[PBEsol] rhombohedral InZnAsTe [R3m, no. 160]: mean atomic volume = 28.1 Å^3/atom
[PBEsol] tetragonal Ca₃Sr₂Rb [P4/mmm, no. 123] (remark: without LO-TO splitting): highest optical phonon frequency at Γ = 136 cm⁻¹
[PBEsol] tetragonal GaZn₂AgSe₄ [I4̄2m, no. 121], -1.2% uniaxial strain along [110]: energy difference ΔE with respect to the unstrained lattice = 0.715 meV per atom, σ (uniaxial, tension positive) = -0.819 GPa
[r2SCAN] tetragonal Al₂SbAs [P4/mmm, no. 123], +2.4% uniaxial strain along [110], other dimensions held: computed band-gap energy = 0.00 eV
[PBEsol] K2NiF4-type Ca2SiO4 [I4/mmm], +1.5% shear strain between [001] and [100]: frequency of the lowest Γ-point optical mode (negative values denote imaginary frequencies) = 193.0 cm⁻¹
[r²SCAN+D3(BJ)] monoclinic TaRbSCl₄ [C2, no. 5] (remark: doubtful): hole effective mass (harmonic mean over directions) = 3.065 m_e
[M06-SX] AuGaI4 [I-4], on the lattice of AgGaI4: computed band-gap energy = 3.17 eV
[PBEsol] tetragonal GaIn₂Zr [I4/mmm, no. 139], at 1 GPa (remark: without LO-TO splitting): highest optical phonon frequency at Γ = 195 cm⁻¹
[r2SCAN] L12 AlCu₃: mean atomic volume = 12.1 Å^3/atom
[HISS] Ti2Co3NiAl6 [I4mm], at 3 GPa: computed band-gap energy = 0.00 eV
[PBEsol] orthorhombic MgBaO₂ [Pmma, no. 51] (remark: doubtful: two programs disagree under PBEsol): mean atomic volume = 18.0 Å^3/atom
[WC] trigonal Si₃C [P3m1, no. 156], at 9 GPa: DOS near E_F (about ±0.4 eV) = 0.302 states/eV per atom